## beta-HgS in F-43m, As substituting for Hg, 1 in 27
r2SCAN+D3(BJ)-ATM results
substitution energy: 1.65 eV

## Ti2Ru2NiAl in P3m1, neutral Ru vacancy (next to 3 Al, 3 Ni, 3 Ru and 5 Ti), 36-atom cell, from the pure elements
SCAN+rVV10 results
remark: doubtful: it includes the strain energy of another functional's geometry
defect formation enthalpy ΔH_f: 1.92 eV

## LaZr2Ga2 in I4/mmm, #139
MGGAC results
density of electronic states g(E) within roughly 0.2 eV on either side of the Fermi level: 1.185 states/eV per atom

## Fe3Ni in R-3m, #166, (0001) surface plane, 5.7 Å film
PBEsol+SOC results
remark: doubtful: it includes the strain energy of another functional's geometry
surface energy per unit area: 2.80 J/m^2

## Cs2H4AsPO8 in C2, #5
r2SCAN meta-GGA results
mixing energy relative to CsH2PO4 and CsH2AsO4 in the Fdd2 structure: 0.854 meV atom⁻¹

## YPd2Sb in P6_3/mmc, #194, (11-20) surface plane, 11.3 Å film
HSE03 results
density of electronic states g(E) within roughly 0.2 eV on either side of the Fermi level: 0.448 states/eV per atom

## PtSi, (100)-oriented film, about 8 Å thick, with Ge for the outermost Si
r2SCAN meta-GGA results
calculated band gap: 0.00 eV

## monoclinic MgWO4, substitutional Ni impurity at the Mg site (Ni_Mg), 1 in 8
DFT (PBEsol) results
substitution energy: 4.77 eV

## Ca2Pd3Sb2 in C2/m, #12
HISS results
density of electronic states g(E) within roughly 0.2 eV on either side of the Fermi level: 0.313 states/eV per atom

## TiVMoCo in P4mm, #99
HSEsol results
density of electronic states g(E) within roughly 0.4 eV on either side of the Fermi level: 0.532 states/eV per atom

## CaScPt2Al in I-4m2, #119, (100) surface plane, 8.3 Å film
PET-MAD-S 1.6 (machine-learned potential) results
surface energy per unit area: 1.24 J/m^2

## BaH2TeO2F4 in Pmn2_1, #31, (100) surface plane, 12.3 Å film
rMS-RPBEl results
E_vac − E_CBM: 1.58 eV